First-principles data

With r2SCAN+rVV10, we obtain for the band of the Si-O stretch of OH bonded to Si (mixed with the motion of the slab's own bonds; the higher in wavenumber of 2 such; one mode per cell) at the reacting site before the step O-H* + SiPh(OMe)3 → O-SiPh(OMe)2* + MeOH on OH-terminated amorphous SiO$_{2}$ (4.1 OH nm⁻²) (1.5 nm² per periodic cell) (remark: one small patch, and a learned potential made the glass) a mean length of the stretching bonds of 1.620 Å, a Cartesian force constant between the bond's two atoms (along the bond) of 28.6 eV/Å² and a share of the named motion in the band of 66 %. Calculations on the band of the Hf-N stretch of N bonded to two C and Hf (mixed with the rock of CH3 bonded to N; 2 modes per cell) at the reacting site after the step Si-H* + HfCp(NMe2)3 → Si-Hf(C5H5)(NMe2)2* + HNMe2 on Si(100)-(2×1) with the dangling bond of each dimer atom saturated by H (1.2 nm² per periodic cell) with r2SCAN+rVV10 (remark: the product may have lower forms) yield a mean length of the stretching bonds of 2.017 Å, a Cartesian force constant between the bond's two atoms (along the bond) of 18.5 eV/Å² and a share of the named motion in the band of 45 %.